First-principles data

Pb2SnSeTe2 (Imm2) by r²SCAN → d_max from Sn to its first coordination shell 3.185 Å